Computed values

formula & symmetry & method & remark & result \\
\hline
Bi$_{3}$SbTe$_{2}$ & C2/c, No. 15 & r²SCAN+rVV10 & elastically unstable & elastic stiffness C11 70.2 GPa; elastic stiffness C12 35.7 GPa; elastic stiffness C13 55.5 GPa; elastic stiffness C22 64.0 GPa; elastic stiffness C23 50.9 GPa; elastic stiffness C33 60.7 GPa \\
Fe$_{3}$N$_{3}$Nb$_{2}$V$_{4}$ & C2/c, No. 15 & r²SCAN & - & formation energy per atom -0.72 eV/atom \\